Computed values

Task: estimate the PET-MAD-S 1.6 (machine-learned potential) result for MgMoSe$_4$ in P2/c (remark: without LO-TO splitting).
Answer: highest phonon wavenumber at q = 0 (without LO–TO splitting) 283 1/cm

Q: What does PET-OMat-S+D3(BJ) (machine-learned potential) give for C$_{32}$H$_{34}$N$_2$O$_2$S$_2$ in P-1 (remark: without LO-TO splitting)?
A: The highest phonon wavenumber at q = 0 (without LO–TO splitting) is 3139 1/cm.

Q: What does PET-OMAD-S (machine-learned potential) give for TiZrW$_2$C$_4$ in P2/m (remark: without LO-TO splitting)?
A: The highest phonon wavenumber at q = 0 (without LO–TO splitting) is 747 1/cm.

Q: What does PBEsol give for AgAu$_2$InBi$_2$ in P-4m2 (remark: without LO-TO splitting)?
A: The highest phonon wavenumber at q = 0 (without LO–TO splitting) is 128 1/cm.

Q: What does PBEsol give for CuBiO$_2$ in P2$_1$/m (under biaxial strain of -0.75% in the (001) plane) (remark: without LO-TO splitting)?
A: The highest phonon wavenumber at q = 0 (without LO–TO splitting) is 641 1/cm.

Task: estimate the PET-OMat-S (machine-learned potential) result for Zr$_4$Co$_5$Ag$_3$Sn$_4$ in P-43m (remark: without LO-TO splitting).
Answer: highest phonon wavenumber at q = 0 (without LO–TO splitting) 212 1/cm

Task: estimate the PBEsol result for CoPt$_6$In in P4/mmm (remark: not the ground state; without LO-TO splitting).
Answer: highest phonon wavenumber at q = 0 (without LO–TO splitting) 199 1/cm

Task: estimate the MACE-MPA-0 (machine-learned potential) result for Mn5Co in P-62m (remark: without LO-TO splitting).
Answer: highest phonon wavenumber at q = 0 (without LO–TO splitting) 220 1/cm

Task: estimate the r2SCAN result for GdAu$_2$Pb in Fm-3m (remark: without LO-TO splitting).
Answer: highest phonon wavenumber at q = 0 (without LO–TO splitting) 100 1/cm

Task: estimate the PBEsol result for Co$_4$AgNi in P-6m2 (remark: without LO-TO splitting).
Answer: highest phonon wavenumber at q = 0 (without LO–TO splitting) 316 1/cm

Task: estimate the EAM (force field) result for NiAg in Pmma (remark: without LO-TO splitting).
Answer: highest phonon wavenumber at q = 0 (without LO–TO splitting) 218 1/cm

Q: What does PET-MAD-S 1.6 (machine-learned potential) give for Ga$_2$Al$_2$N$_3$P in R3m (remark: without LO-TO splitting)?
A: The highest phonon wavenumber at q = 0 (without LO–TO splitting) is 752 1/cm.